Crystal	System	Functional	Remark	Smallest-magnitude principal value of the ¹⁷⁷Hf hyperfine tensor [MHz]	¹⁷⁷Hf principal hyperfine coupling constant (middle by magnitude) [MHz]	Largest-magnitude principal value of the ¹⁷⁷Hf hyperfine tensor [MHz]
monoclinic HfO2	(S_{O} + Mg_{Hf}) complex, charge -1, spin 1/2, on the O site with 3 Hf at a mean 2.08 Å, about C1 symmetry, nucleus: Hf with 7 O at 2.05 to 2.27 Å and 1 S at 2.88 Å, 2.88 Å from the atom with the most spin	HSE	this charge is never the stable one; the isotropic part lacks core polarization	-11.5	-12.4	-12.5